Computed values

| crystal | space group | theory | computed smallest direct gap [eV] |
|---|---|---|---|
| AlInPSb | P3m1, No. 156 | HISS | 0.767 |
| Ag2KO4V | I-42m, No. 121 | HISS | 3.758 |